formula & space group & system & theory & remark & formation energy [eV per atom] \\
\hline
orthorhombic ordered CdS$_{0.75}$Se$_{0.25}$ & No. 38 & - & r2SCAN meta-GGA & doubtful: it includes the strain energy of another functional's geometry & -0.78 \\
cubic Li$_{2}$AgBi & No. 216 & - & DFT (PBEsol) & - & -0.38 \\
orthorhombic TaW$_{2}$ & No. 69 & - & MACE-MPA-0 (machine-learned potential) & - & -0.06 \\
monoclinic Ag$_{2}$CuAuPd$_{2}$Sn$_{2}$ & No. 6 & 1/1 superlattice & DFT (PBE) & doubtful: it includes the strain energy of another functional's geometry & -0.16 \\